## amorphous In-Ga-O with In:Ga = 2:1, O atom (bonded to 2 In and 1 Ga; 2.83 Å from the defect) at an O vacancy holding one H (charge -1; as H on metal; the missing O was bonded to 2 In and 2 Ga; nearest metals In at 1.6 Å, In at 2.0 Å, Ga at 2.2 Å, Ga at 3.0 Å and Ga at 3.3 Å)
LAK on r2SCAN geometries results
remark: such values missed their lab check; a learned potential made the glass; it may ionize in a larger cell; metals trap two of the electrons, and in HSE06 such forms are almost never as stable as charge +1; includes a lasting rearrangement of the glass
oxygen-17 quadrupolar coupling C_Q: 4.28 MHz

## low-density a-InGaZnO4 (ρ = 4.75 g/cm³), O atom (bonded to 1 In, 1 Ga and 1 Zn; to 1 In, 1 Ga and 2 Zn without the defect; 2.11 Å from the defect) at an O vacancy (charge +2; the missing O was bonded to 2 Ga and 2 Zn; nearest metals Ga at 1.7 Å, Zn at 2.1 Å, Ga at 2.5 Å, Zn at 2.7 Å and Ga at 3.1 Å)
r²SCAN results
remark: such values missed their lab check; a learned potential made the glass; includes a lasting rearrangement of the glass; the sign means little, as η is near 1
oxygen-17 quadrupolar coupling C_Q: -3.96 MHz
asymmetry parameter η of the electric field gradient tensor: 0.95

## amorphous In-Ga-Zn oxide (In:Ga:Zn = 5:1:6), O atom (bonded to 1 Ga and 3 Zn at 1.86 to 2.11 Å), defect-free, quenched sample 7
LAK on r2SCAN geometries results
remark: such values missed their lab check; a learned potential made the glass
oxygen-17 quadrupolar coupling C_Q: -2.39 MHz

## amorphous Ga-Zn-O with Ga:Zn = 1:1, O atom (bonded to 1 Ga and 3 Zn; 2.95 Å from the defect) at an O vacancy holding one H (charge +1; as H on metal; the missing O was bonded to 2 Ga and 1 Zn; nearest metals Ga at 1.5 Å, Ga at 2.1 Å, Zn at 2.3 Å, Ga at 3.3 Å and Ga at 3.4 Å)
r²SCAN results
remark: such values missed their lab check; a learned potential made the glass
oxygen-17 quadrupolar coupling C_Q: 1.54 MHz
asymmetry parameter η of the electric field gradient tensor: 0.39

## amorphous In-Ga-Zn oxide (In:Ga:Zn = 2:1:2), O atom (bonded to 2 Ga and 1 Zn; to 1 In, 2 Ga and 1 Zn without the defect; 3.30 Å from the defect) at interstitial H (charge -1; as a hydroxyl; nearest metals Zn at 2.3 Å, Zn at 2.4 Å, In at 2.4 Å, Zn at 2.5 Å and Ga at 3.3 Å)
HSE06 on r2SCAN geometries results
remark: such values missed their lab check; a learned potential made the glass; it may ionize in a larger cell; metals trap two of the electrons, and in HSE06 such forms are almost never as stable as charge +1
oxygen-17 quadrupolar coupling C_Q: 5.38 MHz

## amorphous mixed oxide of indium, gallium and zinc in the atomic proportions 1:4:1, O atom (bonded to 2 In and 1 Ga; 3.32 Å from the defect) at interstitial H (charge -1; as H on metal; nearest metals In at 1.9 Å, In at 2.1 Å, Ga at 2.8 Å, In at 3.0 Å and Ga at 3.0 Å)
r²SCAN results
remark: such values missed their lab check; a learned potential made the glass; usually not the lowest form at this charge
oxygen-17 quadrupolar coupling C_Q: 5.77 MHz
asymmetry parameter η of the electric field gradient tensor: 0.26

## amorphous mixed oxide of indium, gallium and zinc in the atomic proportions 1:2:1, O atom (bonded to 2 Ga and 1 Zn; 2.77 Å from the defect) at an O vacancy holding two H (charge 0; as two H on metals; the missing O was bonded to 1 In, 1 Ga and 1 Zn; nearest metals Zn at 1.8 Å, Ga at 2.1 Å, In at 2.6 Å, Ga at 3.1 Å and Ga at 3.2 Å)
r²SCAN results
remark: such values missed their lab check; a learned potential made the glass
oxygen-17 quadrupolar coupling C_Q: 5.19 MHz
asymmetry parameter η of the electric field gradient tensor: 0.40

## glassy In2O3, O atom (bonded to 3 In; 3.79 Å from the defect) at interstitial H (charge -1; as a hydroxyl; nearest metals In at 2.5 Å, In at 2.6 Å, In at 2.8 Å, In at 2.8 Å and In at 3.0 Å)
HSE06 on r2SCAN geometries results
remark: such values missed their lab check; a learned potential made the glass; it may ionize in a larger cell; metals trap two of the electrons, and in HSE06 such forms are almost never as stable as charge +1; includes a lasting rearrangement of the glass
oxygen-17 quadrupolar coupling C_Q: 3.43 MHz

## amorphous mixed oxide of indium, gallium and zinc in the atomic proportions 2:3:1, O atom (bonded to 3 In; 3.57 Å from the defect) at an O vacancy (charge 0; the missing O was bonded to 2 In and 1 Ga; nearest metals Ga at 1.5 Å, In at 1.7 Å, In at 2.5 Å, Ga at 2.8 Å and Zn at 3.1 Å)
HSE06 on r2SCAN geometries results
remark: such values missed their lab check; a learned potential made the glass
oxygen-17 quadrupolar coupling C_Q: 6.22 MHz

## amorphous mixed oxide of indium, gallium and zinc in the atomic proportions 3:1:2, O atom (bonded to 2 In and 1 Zn; 2.75 Å from the defect) at interstitial H (charge -1; as H on metal; nearest metals Zn at 1.7 Å, In at 1.8 Å, In at 2.8 Å, In at 2.8 Å and Ga at 3.4 Å)
r²SCAN results
remark: such values missed their lab check; a learned potential made the glass; usually not the lowest form at this charge
oxygen-17 quadrupolar coupling C_Q: 4.39 MHz
asymmetry parameter η of the electric field gradient tensor: 0.36

## amorphous In-Zn-O with In:Zn = 1:5, O atom (bonded to 4 Zn; 3.06 Å from the defect) at an O vacancy (charge +2; the missing O was bonded to 4 Zn; nearest metals Zn at 2.0 Å, Zn at 2.1 Å, Zn at 2.3 Å, Zn at 2.5 Å and Zn at 3.3 Å)
LAK on r2SCAN geometries results
remark: such values missed their lab check; a learned potential made the glass; includes a lasting rearrangement of the glass
oxygen-17 quadrupolar coupling C_Q: 1.70 MHz

## amorphous In-Zn oxide (In:Zn = 1:1), O atom (bonded to 1 In and 3 Zn; 3.06 Å from the defect) at interstitial H (charge +1; as a hydroxyl; nearest metals Zn at 2.3 Å, Zn at 2.3 Å, Zn at 2.6 Å, In at 2.6 Å and In at 2.8 Å)
LAK on r2SCAN geometries results
remark: such values missed their lab check; a learned potential made the glass
oxygen-17 quadrupolar coupling C_Q: 3.45 MHz

## amorphous Ga-Zn oxide (Ga:Zn = 1:5), O atom (bonded to 4 Zn; 2.11 Å from the defect) at interstitial H (charge -1; as a hydroxyl; nearest metals Zn at 2.3 Å, Zn at 2.3 Å, Zn at 2.4 Å, Zn at 2.4 Å and Zn at 2.5 Å)
LAK on r2SCAN geometries results
remark: such values missed their lab check; a learned potential made the glass; it may ionize in a larger cell; metals trap two of the electrons, and in HSE06 such forms are almost never as stable as charge +1; includes a lasting rearrangement of the glass
oxygen-17 quadrupolar coupling C_Q: 2.05 MHz

## amorphous In-Zn oxide (In:Zn = 1:2), O atom (bonded to 2 In and 2 Zn; 2.55 Å from the defect) at two interstitial H from a split H2 (charge 0; as one H on metal and a hydroxyl; the metals nearest to either H are Zn at 1.6 Å, Zn at 2.4 Å, Zn at 2.4 Å, Zn at 2.5 Å and In at 2.6 Å)
HSE06 on r2SCAN geometries results
remark: such values missed their lab check; a learned potential made the glass
oxygen-17 quadrupolar coupling C_Q: 1.80 MHz

## amorphous mixed oxide of indium, gallium and zinc in the atomic proportions 3:1:1, O atom (bonded to 2 In, 1 Ga and 1 Zn at 1.90 to 2.33 Å), quenched sample no. 8, free of defects
r2SCAN with semicore states results
remark: such values missed their lab check; a learned potential made the glass
oxygen-17 quadrupolar coupling C_Q: 2.92 MHz

## amorphous In-Ga-O with In:Ga = 1:5, O atom (bonded to 3 Ga; 2.78 Å from the defect) at an O vacancy with one H 2.2 Å away (charge -1; as H on metal; the missing O was bonded to 3 Ga; the metals nearest to the vacant site are Ga at 1.5 Å, Ga at 1.6 Å, Ga at 2.2 Å, In at 3.2 Å and Ga at 3.4 Å)
r²SCAN results
remark: such values missed their lab check; a learned potential made the glass; metals trap two of the electrons, and in HSE06 such forms are almost never as stable as charge +1
oxygen-17 quadrupolar coupling C_Q: 5.93 MHz
asymmetry parameter η of the electric field gradient tensor: 0.36

## amorphous In-Ga oxide (In:Ga = 1:1), O atom (bonded to 2 In and 1 Ga at 1.79 to 2.14 Å), defect-free, quenched sample 5
r2SCAN with semicore states results
remark: such values missed their lab check; a learned potential made the glass
oxygen-17 quadrupolar coupling C_Q: 5.12 MHz

## amorphous In-Ga-Zn oxide (In:Ga:Zn = 3:2:1), O atom (bonded to 3 In; 3.25 Å from the defect) at interstitial H (charge +1; as a hydroxyl; nearest metals Ga at 2.5 Å, In at 2.6 Å, In at 2.8 Å, In at 3.1 Å and In at 3.3 Å)
LAK on r2SCAN geometries results
remark: such values missed their lab check; a learned potential made the glass
oxygen-17 quadrupolar coupling C_Q: 5.29 MHz

## amorphous mixed oxide of indium, gallium and zinc in the atomic proportions 4:1:1, O atom (bonded to 2 In and 1 Ga; 3.69 Å from the defect) at an O vacancy (charge +2; the missing O was bonded to 2 In and 1 Ga; nearest metals In at 2.0 Å, Ga at 2.1 Å, In at 2.7 Å, Zn at 3.1 Å and Ga at 3.1 Å)
HSE06 on r2SCAN geometries results
remark: such values missed their lab check; a learned potential made the glass
oxygen-17 quadrupolar coupling C_Q: 4.98 MHz

## amorphous In-Ga-O with In:Ga = 3:1, O atom (bonded to 3 In and 1 Ga at 1.86 to 2.33 Å), quenched sample no. 7, free of defects
r2SCAN with semicore states results
remark: such values missed their lab check; a learned potential made the glass
oxygen-17 quadrupolar coupling C_Q: -2.15 MHz

## amorphous In-Ga-O with In:Ga = 1:2, O atom (bonded to 2 In and 2 Ga at 1.85 to 2.25 Å), quenched sample no. 4, free of defects
LAK on r2SCAN geometries results
remark: such values missed their lab check; a learned potential made the glass
oxygen-17 quadrupolar coupling C_Q: 1.83 MHz

## amorphous In-Zn oxide (In:Zn = 5:1), O atom (bonded to 2 In and 2 Zn; 2.98 Å from the defect) at interstitial H (charge -1; as H on metal; nearest metals In at 1.8 Å, In at 2.3 Å, In at 2.5 Å, In at 3.1 Å and In at 3.1 Å)
r²SCAN results
remark: such values missed their lab check; a learned potential made the glass; usually not the lowest form at this charge; includes a lasting rearrangement of the glass; the sign means little, as η is near 1
oxygen-17 quadrupolar coupling C_Q: -2.56 MHz
asymmetry parameter η of the electric field gradient tensor: 0.95

## amorphous In-Zn-O with In:Zn = 2:1, O atom (bonded to 2 In and 2 Zn; 2.79 Å from the defect) at an O vacancy (charge 0; the missing O was bonded to 3 In; nearest metals In at 1.6 Å, In at 2.0 Å, In at 2.1 Å, Zn at 3.6 Å and Zn at 3.6 Å)
LAK on r2SCAN geometries results
remark: such values missed their lab check; a learned potential made the glass; the sign means little, as η is near 1
oxygen-17 quadrupolar coupling C_Q: -1.71 MHz

## amorphous mixed oxide of indium, gallium and zinc in the atomic proportions 2:1:3, O atom (bonded to 1 In, 1 Ga and 2 Zn at 1.86 to 2.18 Å), quenched sample no. 7, free of defects
r2SCAN with semicore states results
remark: such values missed their lab check; a learned potential made the glass
oxygen-17 quadrupolar coupling C_Q: 2.72 MHz

## amorphous In-Zn oxide (In:Zn = 1:3), O atom (bonded to 1 In and 3 Zn; 2.73 Å from the defect) at interstitial H (charge +1; as a hydroxyl; nearest metals Zn at 2.4 Å, Zn at 2.4 Å, Zn at 2.6 Å, In at 2.6 Å and In at 2.9 Å)
LAK on r2SCAN geometries results
remark: such values missed their lab check; a learned potential made the glass
oxygen-17 quadrupolar coupling C_Q: 1.11 MHz

## amorphous mixed oxide of indium, gallium and zinc in the atomic proportions 10:1:1, O atom (bonded to 3 In and 1 Zn; 2.41 Å from the defect) at an O vacancy with one H 2.3 Å away (charge -1; as H on metal; the missing O was bonded to 3 In; the metals nearest to the vacant site are In at 1.5 Å, In at 1.9 Å, In at 2.3 Å, In at 3.1 Å and In at 3.5 Å)
HSE06 on r2SCAN geometries results
remark: such values missed their lab check; a learned potential made the glass; it may ionize in a larger cell; metals trap two of the electrons, and in HSE06 such forms are almost never as stable as charge +1
oxygen-17 quadrupolar coupling C_Q: -1.54 MHz

## amorphous In-Ga-Zn oxide (In:Ga:Zn = 1:1:4), O atom (bonded to 1 Ga and 3 Zn at 1.79 to 2.43 Å), defect-free, quenched sample 5
LAK on r2SCAN geometries results
remark: such values missed their lab check; a learned potential made the glass
oxygen-17 quadrupolar coupling C_Q: 3.47 MHz

## glassy Ga2O3, O atom (bonded to 3 Ga; 2.72 Å from the defect) at an O vacancy with one H 2.5 Å away (charge -1; as H on metal; the missing O was bonded to 3 Ga; the metals nearest to the vacant site are Ga at 1.1 Å, Ga at 1.6 Å, Ga at 2.5 Å, Ga at 3.1 Å and Ga at 3.4 Å)
r²SCAN results
remark: such values missed their lab check; a learned potential made the glass; metals trap two of the electrons
oxygen-17 quadrupolar coupling C_Q: 6.51 MHz
asymmetry parameter η of the electric field gradient tensor: 0.33

## amorphous mixed oxide of indium, gallium and zinc in the atomic proportions 1:3:6, O atom (bonded to 1 Ga and 3 Zn; 3.82 Å from the defect) at an O vacancy (charge +2; the missing O was bonded to 4 Zn; nearest metals Zn at 2.1 Å, Zn at 2.6 Å, Zn at 2.8 Å, Zn at 2.9 Å and Ga at 3.5 Å)
HSE06 on r2SCAN geometries results
remark: such values missed their lab check; a learned potential made the glass
oxygen-17 quadrupolar coupling C_Q: -1.78 MHz

## amorphous mixed oxide of indium, gallium and zinc in the atomic proportions 5:1:3, O atom (bonded to 2 In and 2 Zn; 3.37 Å from the defect) at interstitial H (charge +1; as a hydroxyl; nearest metals Ga at 2.5 Å, In at 2.6 Å, In at 2.6 Å, In at 2.9 Å and In at 3.1 Å)
HSE06 on r2SCAN geometries results
remark: such values missed their lab check; a learned potential made the glass
oxygen-17 quadrupolar coupling C_Q: 2.65 MHz

## amorphous Ga-Zn-O with Ga:Zn = 2:1, O atom (bonded to 2 Ga and 1 Zn; 2.69 Å from the defect) at interstitial H (charge -1; as H on metal; nearest metals Ga at 1.6 Å, Ga at 2.0 Å, Ga at 2.5 Å, Ga at 3.1 Å and Zn at 3.4 Å)
HSE06 on r2SCAN geometries results
remark: such values missed their lab check; a learned potential made the glass; usually not the lowest form at this charge
oxygen-17 quadrupolar coupling C_Q: 5.65 MHz

## amorphous In-Ga-Zn oxide (In:Ga:Zn = 1:3:2), O atom (bonded to 1 In and 2 Ga; 3.69 Å from the defect) at an O vacancy holding one H (charge +1; as H on metal; the missing O was bonded to 2 Ga and 1 Zn; nearest metals Ga at 1.8 Å, Zn at 2.0 Å, Ga at 2.8 Å, Zn at 3.3 Å and Ga at 3.5 Å)
r²SCAN results
remark: such values missed their lab check; a learned potential made the glass; includes a lasting rearrangement of the glass
oxygen-17 quadrupolar coupling C_Q: 5.19 MHz
asymmetry parameter η of the electric field gradient tensor: 0.77